Calculated properties

hexagonal GeSnSr₂Zn₂ [P6̄m2]; HSE06; mean density of states in a window of roughly ±0.2 eV centred on EF 0.181 states/eV per atom; Hill-averaged shear modulus GH 34.47 GPa; VRH Young's modulus 81.93 GPa; elastic stiffness c11 113.5 GPa; elastic stiffness c12 24.38 GPa; elastic stiffness c13 21.52 GPa